Simulation summary

Crystal; System; Functional; Remark; Highest occupied level of the slab (before the step, relative to vacuum) [eV]; Lowest unoccupied level of the slab (before the step, relative to vacuum) [eV]
amorphous SiO2 with 4.1 × 10¹⁴ F atoms/cm²; "etch step (*O)2SiF2 + COF2(g) → (*O)SiF3 + *OCOF (COF2 breaking the Si-O back bond; once the site has reacted with 1 HF), cleavage of the 1.60 Å bond of the Si initially coordinated by F at 1.56 and 1.57 Å and O at 1.60 and 1.60 Å, cell area 1.45 nm²"; r2SCAN+rVV10; "one edge is a state of the slab's back; one patch of a glass that a learned potential made; one site of one small amorphous model; the surface is metastable, as it has a lower form"; -8.84; -2.33